Computed values

When a (010)-oriented monoclinic ordered Ta0.5Nb0.5C surface [C2/m] (slab thickness = 9.5 Å) is calculated with GGA-PBE, the work function is 3.90 eV.
When a (001)-oriented orthorhombic tungsten semicarbide surface [Pbcn] (slab thickness = 10.4 Å) is calculated with GGA-PBEsol, the work function is 4.02 eV. Experimentally, W2C (phase not stated) has a work function of 4.58 eV (Richardson value, A = 190 A/cm2K2, thermionic emission).
We ran revPBE+D3(BJ) on a (100)-oriented tetragonal SrAg2As2 surface [P4/nmm] (slab thickness = 11.0 Å) and found that its work function is 3.96 eV.
We ran r²SCAN on a 2D sheet of 3R-Nb2CS2 (3-layer) (remark: doubtful) and found that its work function is 5.73 eV.
When a (100)-oriented monoclinic Nb2W2Mo surface [C2/m] (slab thickness = 19.4 Å) is calculated with LDA, the work function is 3.89 eV.
When a (100)-oriented orthorhombic FeCoB2 surface [Pmn21] (slab thickness = 9.0 Å) is calculated with GGA-PBEsol, the work function is 5.11 eV.
We ran AM05 on a (10-10)-oriented trigonal HfTi2N3 surface [P-3m1] (slab thickness = 7.9 Å) and found that its work function is 3.64 eV.
When a 2D sheet of monoclinic HfSnS2Se2 [Pm] (2-layer) is calculated with r2SCAN+rVV10 (remark: doubtful), the work function is 6.12 eV.
We ran r²SCAN on a (110)-oriented orthorhombic AgPAsI surface [Pmm2] (slab thickness = 8.2 Å) and found that its work function is 5.28 eV.
We ran GGA-PBE on a (110)-oriented tetragonal tin antimonide surface [P4/mmm] (slab thickness = 8.7 Å) and found that its work function is 3.98 eV.
We ran GGA-PBEsol on a (010)-oriented h-TiAl2 surface (slab thickness = 12.2 Å) and found that its work function is 4.28 eV.
When a (11-20)-oriented hexagonal YCd2 surface [P6/mmm] (slab thickness = 9.9 Å) is calculated with GGA-PBE, the work function is 4.00 eV.
We ran GGA-PBE on a (001)-oriented orthorhombic ordered W0.5Mo0.5 surface [Pmmm] (slab thickness = 6.7 Å) and found that its work function is 4.74 eV.
When a (110)-oriented cubic Al2Ru surface [Fm-3m] (slab thickness = 10.2 Å) is calculated with optB88-vdW, the work function is 4.70 eV.
When a (110)-oriented cubic iron surface [Fm-3m] (slab thickness = 4.8 Å) is calculated with GGA-PBE (remark: doubtful), the work function is 4.54 eV. Experiment gives Fe (phase not stated) a work function of 4.5 eV (single crystal, (110) face, stepped surface).
When the (110) surface of CoNiAl2 [P4/mmm] (11.9 Å film) is calculated with r²SCAN, the work function is 4.86 eV.